Within PBEsol, phosphorus atom replacing aluminum at the Σ3 [11̄0](112) symmetric tilt grain boundary in RuAl of CsCl type (1 solute atom per 0.87 nm²) (remark: not checked against measurements) is found to have a segregation energy from a substitutional site in bulk RuAl (negative if bound) (most stable site) of 0.06 eV. substitutional Cl on Ru sites at the RuAl(110)/TiN(111) interface (N-terminated TiN) (solute substitution for Ru at a distance of 1.3 Å from the interface plane, one solute per 1.64 nm², 13:21 surface-cell coincidence, 11.3° rotation, strain on TiN 1.7% and -1.2%) was studied in r²SCAN (remark: not checked against measurements; an idealized interface, with no sites tried inside the TiN), where its segregation energy from a substitutional site in bulk RuAl (negative if bound) equals -1.69 eV.